According to r2SCAN, Li2RhAs (F-43m) has a mass per unit volume of 6.12 g/cc, a formation energy with respect to competing phases of 109 meV/atom, an E_coh of 3.45 eV atom⁻¹ and a DOS at the Fermi level of 0.48 per eV per atom.

According to r2SCAN, KCu2Se2 (I4/mmm) has a mass per unit volume of 5.02 g/cc, a formation energy with respect to competing phases of -37 meV/atom, an E_coh of 3.39 eV atom⁻¹ and a DOS at the Fermi level of 0.52 per eV per atom.